DFT results

We ran r2SCAN meta-GGA on Pt₂ZrSc (No. 63) and found that its bare plasma frequency ωpl is 3.96 eV, its rms electron group velocity at EF is 4.50 ×10⁵ m/s, its bulk resistivity × electron mean free path is 15.3 ×10⁻¹⁶ Ω m², its smallest principal plasma frequency is 2.42 eV, its highest plasma frequency ωp in any direction is 5.66 eV and its product of resistivity and electron mean free path along the most favourable axis is 7.68 ×10⁻¹⁶ Ω m².
We ran r2SCAN meta-GGA on In₄RuSc₅ (No. 123) and found that its bare plasma frequency ωpl is 3.48 eV, its rms electron group velocity at EF is 4.26 ×10⁵ m/s, its bulk resistivity × electron mean free path is 20.2 ×10⁻¹⁶ Ω m², its smallest principal plasma frequency is 3.06 eV, its highest plasma frequency ωp in any direction is 3.67 eV and its product of resistivity and electron mean free path along the most favourable axis is 19.1 ×10⁻¹⁶ Ω m².
We ran r2SCAN meta-GGA on Zr₂Sc₆Y (No. 187) and found that its bare plasma frequency ωpl is 2.30 eV, its rms electron group velocity at EF is 2.51 ×10⁵ m/s, its bulk resistivity × electron mean free path is 24.6 ×10⁻¹⁶ Ω m², its smallest principal plasma frequency is 0.68 eV, its highest plasma frequency ωp in any direction is 2.78 eV and its product of resistivity and electron mean free path along the most favourable axis is 17.0 ×10⁻¹⁶ Ω m².
When SrPdGe (I41md) is calculated with r2SCAN meta-GGA, the bare plasma frequency ωpl is 2.81 eV, the rms electron group velocity at EF is 4.22 ×10⁵ m/s, the bulk resistivity × electron mean free path is 29.8 ×10⁻¹⁶ Ω m², the smallest principal plasma frequency is 2.72 eV, the highest plasma frequency ωp in any direction is 2.98 eV and the product of resistivity and electron mean free path along the most favourable axis is 26.2 ×10⁻¹⁶ Ω m².
We ran r2SCAN meta-GGA on CoNi4Ga5 (P4/mmm) and found that its bare plasma frequency ωpl is 6.15 eV, its rms electron group velocity at EF is 6.67 ×10⁵ m/s, its bulk resistivity × electron mean free path is 9.01 ×10⁻¹⁶ Ω m², its smallest principal plasma frequency is 5.33 eV, its highest plasma frequency ωp in any direction is 6.52 eV and its product of resistivity and electron mean free path along the most favourable axis is 7.92 ×10⁻¹⁶ Ω m².
We ran r2SCAN meta-GGA on Y4GaGe3 (Pmm2) and found that its bare plasma frequency ωpl is 3.50 eV, its rms electron group velocity at EF is 4.59 ×10⁵ m/s, its bulk resistivity × electron mean free path is 19.0 ×10⁻¹⁶ Ω m², its smallest principal plasma frequency is 1.87 eV, its highest plasma frequency ωp in any direction is 5.15 eV and its product of resistivity and electron mean free path along the most favourable axis is 8.65 ×10⁻¹⁶ Ω m².
When Sr2LaYSe4 (P2/m) is calculated with r2SCAN+rVV10, the bare plasma frequency ωpl is 3.81 eV, the rms electron group velocity at EF is 6.14 ×10⁵ m/s, the bulk resistivity × electron mean free path is 21.9 ×10⁻¹⁶ Ω m², the smallest principal plasma frequency is 3.31 eV, the highest plasma frequency ωp in any direction is 4.15 eV and the product of resistivity and electron mean free path along the most favourable axis is 19.1 ×10⁻¹⁶ Ω m².
When Au₃PtNb₁₂ (No. 47) is calculated with r2SCAN meta-GGA, the bare plasma frequency ωpl is 2.71 eV, the rms electron group velocity at EF is 1.81 ×10⁵ m/s, the bulk resistivity × electron mean free path is 13.9 ×10⁻¹⁶ Ω m², the smallest principal plasma frequency is 2.54 eV, the highest plasma frequency ωp in any direction is 2.79 eV and the product of resistivity and electron mean free path along the most favourable axis is 13.3 ×10⁻¹⁶ Ω m².
We ran r2SCAN meta-GGA on ScRhPdSb (F-43m) and found that its bare plasma frequency ωpl is 4.17 eV, its rms electron group velocity at EF is 4.73 ×10⁵ m/s and its bulk resistivity × electron mean free path is 13.7 ×10⁻¹⁶ Ω m².
We ran r2SCAN meta-GGA on ThRb₅O₅ (No. 12) and found that its bare plasma frequency ωpl is 0.68 eV, its rms electron group velocity at EF is 0.67 ×10⁵ m/s, its bulk resistivity × electron mean free path is 80.0 ×10⁻¹⁶ Ω m², its smallest principal plasma frequency is 0.31 eV, its highest plasma frequency ωp in any direction is 0.98 eV and its product of resistivity and electron mean free path along the most favourable axis is 43.6 ×10⁻¹⁶ Ω m².
We ran r2SCAN meta-GGA on Sr2Au5Ga3 (Ibam) and found that its bare plasma frequency ωpl is 3.79 eV, its rms electron group velocity at EF is 5.67 ×10⁵ m/s, its bulk resistivity × electron mean free path is 21.0 ×10⁻¹⁶ Ω m², its smallest principal plasma frequency is 3.55 eV, its highest plasma frequency ωp in any direction is 4.21 eV and its product of resistivity and electron mean free path along the most favourable axis is 16.7 ×10⁻¹⁶ Ω m².
When HgIr(PO4)2 (C2/m) is calculated with r2SCAN meta-GGA, the bare plasma frequency ωpl is 1.17 eV, the rms electron group velocity at EF is 1.87 ×10⁵ m/s, the bulk resistivity × electron mean free path is 71.4 ×10⁻¹⁶ Ω m², the smallest principal plasma frequency is 0.16 eV, the highest plasma frequency ωp in any direction is 1.74 eV and the product of resistivity and electron mean free path along the most favourable axis is 33.4 ×10⁻¹⁶ Ω m².